Calculated properties

## Ba2Ga4SnGe3 (No. 115)
r²SCAN results
interband part of Im ε(ω) at a photon energy of 0.5 eV: 29
interband part of Im ε(ω) at a photon energy of 0.75 eV: 22
interband part of Im ε(ω) at a photon energy of 1 eV: 21
interband part of Im ε(ω) at a photon energy of 1.25 eV: 16
interband part of Im ε(ω) at a photon energy of 1.5 eV: 17
interband part of Im ε(ω) at a photon energy of 2 eV: 20